Calculated properties

1. α-cristobalite SiO2(101) with 4.9 single silanols per nm², reaction O-H* + SiMe3(OMe) → O-SiMe2(OMe)* + CH4 (first ligand exchange), 1.63 nm² cell: transition-state theory on ωB97M-V//r2SCAN+rVV10 (remark: r2SCAN+rVV10 missed its lab check on barriers) log10 of the surface reaction rate constant in s⁻¹, starting from the adsorbed state, at 100 °C -15.1, log10 of the surface reaction rate constant in s⁻¹, starting from the adsorbed state, at 200 °C -9.4, log10 of the surface reaction rate constant in s⁻¹, starting from the adsorbed state, at 300 °C -5.7, log10 of the surface reaction rate constant in s⁻¹, starting from the adsorbed state, at 400 °C -3.1
2. clean Si(001)-2×1, reaction AsH2C(CH3)3(g) → AsHC(CH3)3* + H* (dissociative adsorption; AsHC(CH3)3 goes to the Si atom and H to the Ge atom) at the two atoms of one dimer (bare Si and bare Ge), 2.36 nm² cell: transition-state theory on r2SCAN+rVV10 (remark: this method missed its lab check on barriers) log10 of the surface reaction rate constant in s⁻¹, starting from the adsorbed state, at 400 °C 8.0, log10 of the surface reaction rate constant in s⁻¹, starting from the adsorbed state, at 600 °C 9.1, log10 of the surface reaction rate constant in s⁻¹, starting from the adsorbed state, at 800 °C 9.8, log10 of the surface reaction rate constant in s⁻¹, starting from the adsorbed state, at 1000 °C 10.3
3. a-InGaZnO4 with 6.9 OH/nm², reaction O-H* + MoO2Cl2 → O-MoO2Cl* + HCl (first ligand exchange), lateral cell area of 1.16 nm²: transition-state theory on r2SCAN+rVV10 (remark: this method missed its lab check on barriers; one patch of a glass that a learned potential made; the products lie above the transition state) log10 of the surface reaction rate constant in s⁻¹, starting from the adsorbed state, at 100 °C 4.5, log10 of the surface reaction rate constant in s⁻¹, starting from the adsorbed state, at 200 °C 6.2, log10 of the surface reaction rate constant in s⁻¹, starting from the adsorbed state, at 300 °C 7.4, log10 of the surface reaction rate constant in s⁻¹, starting from the adsorbed state, at 400 °C 8.2
4. otherwise H-covered Si(001)-2×1 with rebonded SB steps, reaction NH3(g) → NH2* + H* (dissociative adsorption) at two neighbouring rebonded atoms at a step's foot (bare Si and bare Si), 4.73 nm² cell: transition-state theory on rev-vdW-DF2//r2SCAN+rVV10 (remark: r2SCAN+rVV10 missed its lab check on barriers) log10 of the surface reaction rate constant in s⁻¹, starting from the adsorbed state, at 400 °C 11.0, log10 of the surface reaction rate constant in s⁻¹, starting from the adsorbed state, at 600 °C 11.4, log10 of the surface reaction rate constant in s⁻¹, starting from the adsorbed state, at 800 °C 11.6, log10 of the surface reaction rate constant in s⁻¹, starting from the adsorbed state, at 1000 °C 11.8
5. hydroxylated monoclinic HfO2(-111) surface with terminal and bridging OH densities of 2.3 and 2.3 nm⁻², respectively, reaction O-H* + MoOCl4 → O-MoOCl3* + HCl (first ligand exchange), lateral cell area of 1.31 nm²: transition-state theory on rev-vdW-DF2//r2SCAN+rVV10 (remark: r2SCAN+rVV10 missed its lab check on barriers; a lower path may exist) log10 of the surface reaction rate constant in s⁻¹, starting from the adsorbed state, at 100 °C 5.4, log10 of the surface reaction rate constant in s⁻¹, starting from the adsorbed state, at 200 °C 6.9, log10 of the surface reaction rate constant in s⁻¹, starting from the adsorbed state, at 300 °C 7.9, log10 of the surface reaction rate constant in s⁻¹, starting from the adsorbed state, at 400 °C 8.6
6. (0001)-oriented beta-Si3N4 with surface concentrations of 6.0 NH2/nm2 and 6.0 NH/nm2, reaction N-H* + SiHCl3 → N-SiCl3* + H2 (first ligand exchange), lateral cell size 1.50 nm²: transition-state theory on HSE06-D3(BJ)//r2SCAN+rVV10 (remark: r2SCAN+rVV10 missed its lab check on barriers) base-10 logarithm of the forward reaction rate constant (s⁻¹) from the adsorbed complex at 300 °C 1.6, base-10 logarithm of the forward reaction rate constant (s⁻¹) from the adsorbed complex at 400 °C 3.1
7. Cu(100) with a terrace I density of 1.0 per nm², etch step *Cu + *I → CuI(g) (the Cu is an adatom, and takes I from the terrace), A = 1.01 nm² per surface cell: transition-state theory on RPBE//r2SCAN+rVV10 (remark: not checked against measurements; a higher saddle may lie on the way; the products lie above the transition state) lg(k/s⁻¹) for passage over the barrier at 25 °C 10.1, lg(k/s⁻¹) for passage over the barrier at 250 °C 11.0, lg(k/s⁻¹) for passage over the barrier at 600 °C 11.4
8. otherwise H-covered Ge(001)-2×1, reaction Cl* + H* → HCl(g) (recombinative desorption) with one atom from each of two neighbouring top atoms that aren't dimerised (GeH-Cl and SnH-H), 2.56 nm² cell: transition-state theory on RPBE//r2SCAN+rVV10 (remark: r2SCAN+rVV10 missed its lab check on barriers; a lower path may exist) log10[k(300 °C)/s⁻¹] 1.8, log10[k(400 °C)/s⁻¹] 3.5, log10[k(500 °C)/s⁻¹] 4.8
9. α-Al2O3(0001), hydroxylated, 15.3 bridging OH groups/nm², reaction O-H* + HfCl4 → O-HfCl3* + HCl (first ligand exchange), lateral cell area of 1.37 nm²: transition-state theory on RPBE//r2SCAN+rVV10 (remark: r2SCAN+rVV10 missed its lab check on barriers) log10 of the surface reaction rate constant in s⁻¹, starting from the adsorbed state, at 100 °C 2.1, log10 of the surface reaction rate constant in s⁻¹, starting from the adsorbed state, at 200 °C 4.4, log10 of the surface reaction rate constant in s⁻¹, starting from the adsorbed state, at 300 °C 5.9, log10 of the surface reaction rate constant in s⁻¹, starting from the adsorbed state, at 400 °C 7.0
10. unpassivated Ru(0001) surface, reaction SiH2* → SiH* + H* (further dissociation; following SiH4 → SiH3* + H* and then SiH3* → SiH2* + H*; the grafted Si is bonded to three Ru of the surface), lateral cell area of 1.01 nm²: transition-state theory on RPBE//r2SCAN+rVV10 (remark: not checked against measurements; a ligand had already left the adsorbed group, unlike in the equation; the saddle may be that of another motion; the starting fragment isn't quite the equation's) log10[k(100 °C)/s⁻¹] 5.4, log10[k(200 °C)/s⁻¹] 7.0, log10[k(300 °C)/s⁻¹] 8.1, log10[k(400 °C)/s⁻¹] 8.8
11. Re(0001) with 1.0 O per nm² on its terrace, etch step *ReO + *O → ReO2(g) (the Re is an adatom, and takes O from the terrace), 1.05 nm² cell: transition-state theory on r2SCAN+rVV10 (remark: not checked against measurements; the products lie above the transition state) lg(k/s⁻¹) for passage over the barrier at 25 °C 0.4, lg(k/s⁻¹) for passage over the barrier at 250 °C 5.5, lg(k/s⁻¹) for passage over the barrier at 600 °C 8.2
12. hydroxylated anatase TiO2(001), with 4.7 terminal OH per nm², reaction OH* + EtSH → SEt* + H2O (surface group's replacement), 1.28 nm² cell: transition-state theory on HSE06-D3(BJ)//r2SCAN+rVV10 (remark: not checked against measurements; the barrier may be largely the molecule's release from another site; the products lie above the transition state) log10 of the surface reaction rate constant in s⁻¹, starting from the adsorbed state, at 300 °C 5.0, log10 of the surface reaction rate constant in s⁻¹, starting from the adsorbed state, at 400 °C 6.1
13. clean silicon (001) surface with a 2×1 reconstruction, reaction AsH3(g) → AsH2* + H* (dissociative adsorption; AsH2 goes to the Ga atom and H to the Si atom) at the two atoms of one dimer (bare Si and bare Ga), lateral cell area of 2.36 nm²: transition-state theory on rev-vdW-DF2//r2SCAN+rVV10 (remark: r2SCAN+rVV10 missed its lab check on barriers; a lower path may exist; the adsorbed state is at another site) log10 of the surface reaction rate constant in s⁻¹, starting from the adsorbed state, at 400 °C 7.6, log10 of the surface reaction rate constant in s⁻¹, starting from the adsorbed state, at 600 °C 8.8, log10 of the surface reaction rate constant in s⁻¹, starting from the adsorbed state, at 800 °C 9.6, log10 of the surface reaction rate constant in s⁻¹, starting from the adsorbed state, at 1000 °C 10.2
14. clean strained-Si (001) surface (2×1, −3.0% in-plane strain), reaction Sn (adatom) + Si (top layer) → Sn (top layer) + Si (adatom) (an adatom's exchange into the top layer), lateral cell area of 2.22 nm²: transition-state theory on r2SCAN+rVV10 (remark: not checked against measurements) log10[k(400 °C)/s⁻¹] 1.1, log10[k(600 °C)/s⁻¹] 3.7, log10[k(800 °C)/s⁻¹] 5.4, log10[k(1000 °C)/s⁻¹] 6.6
15. stepped 4H-SiC(0001) surface with bilayer steps, H-terminated except at the reaction site, reaction CH3* + H* → CH2* + H2(g) (elimination from an adsorbed fragment; the group's H leaves with the other site's H, and its C atom bonds to that site) at an atom of a step's edge and a top atom bonded to it (C-CH3 and Si-H), lateral cell area of 2.62 nm²: transition-state theory on ωB97M-V//r2SCAN+rVV10 with a CCSD(T) cluster correction (remark: not checked against measurements) log10[k(1100 °C)/s⁻¹] -0.5, log10[k(1350 °C)/s⁻¹] 1.6, log10[k(1600 °C)/s⁻¹] 3.2
16. hydroxylated beta-Ga2O3 (010) surface with 5.8 terminal and 5.8 bridging OH groups per square nanometre, reaction OH* + aniline → NHPh* + H2O (surface group's replacement), lateral cell area of 1.37 nm²: transition-state theory on HSE06-D3(BJ)//r2SCAN+rVV10 (remark: not checked against measurements; a higher saddle may lie on the way; the barrier may be largely the molecule's release from another site; the products lie above the transition state) log10 of the surface reaction rate constant in s⁻¹, starting from the adsorbed state, at 100 °C 1.1, log10 of the surface reaction rate constant in s⁻¹, starting from the adsorbed state, at 200 °C 3.6, log10 of the surface reaction rate constant in s⁻¹, starting from the adsorbed state, at 300 °C 5.3, log10 of the surface reaction rate constant in s⁻¹, starting from the adsorbed state, at 400 °C 6.4